Computed values

compound; symmetry; case; functional; calculated energy band gap [eV]; experimental value
NaAgCuF4; Pc; +6.75% shear strain between [010] and [001]; MS2; 1.5; -
rhombohedral HgPbSe2; R-3m, #166; at 1.5 GPa; PBE; 0.0; -
lead(II) iodide; -; 2D sheet; HSE06@PBE; 3.2; -
monoclinic ordered Sn0.5GeSi1.5N4; Pm, #6; (001) biaxial strain, ε = +2.4%; PBEsol; 2.3; -
CuAu-ordered GaAlAs2; P-4m2; -; PBE; 0.9; -
indium monotelluride; -; 2D sheet; PBEsol+D3(BJ); 1.8; -
orthorhombic calcium digermanide; Cmmm, #65; -; PBEsol; 0.0; -
trigonal selenium; P3121, #152; (0001) biaxial strain, ε = -0.75%; HSE06; 1.0; unstrained Se (P3121): band gap = 1.74 eV
monoclinic CuAgZr4; C2/m, #12; (010) biaxial strain, ε = +0.75%; PBEsol; 0.0; -
germanium phosphide; -; 2D sheet, +1.2% equibiaxial in-plane strain; PW91; 1.7; -
rhombohedral BiAsSTe2; R3m, #160; with the lattice vectors of BiSbSTe2; GW (G0W0@PBE); 0.3; -
hexagonal SnZnSc2O6; P-6m2, #187; at 8 GPa; GW (G0W0@PBE); 1.7; -